DFT results

formula  space group  functional  result
ScCr2B6  Immm, no. 71  r2SCAN meta-GGA  V_zz(Sc) -1.89 ×10²¹ V/m²; scandium electric field gradient (EFG) asymmetry parameter 0.22; magnitude of C_Q(Sc) 10.1 MHz; position of the highest-frequency peak in the scandium NQR spectrum 2.15 MHz; V_zz(Cr) 4.46 ×10²¹ V/m²; chromium electric field gradient (EFG) asymmetry parameter 0.34
Ta2Ga3Al3  P-4m2  r2SCAN meta-GGA  worst-axis resistivity scaling figure of merit ρ_0 × λ 74.4 ×10⁻¹⁶ Ω m²
YAuGa3  I4mm, no. 107  r2SCAN meta-GGA  mean atoms-in-molecules (AIM) charge on Y 1.74 e; mean atoms-in-molecules (AIM) charge on Au -1.45 e; mean atoms-in-molecules (AIM) charge on Ga -0.10 e
V3CrMn4  P4/mmm, no. 123  r2SCAN meta-GGA  μ_0M_s 0.13 T; spin polarization at E_F 33 %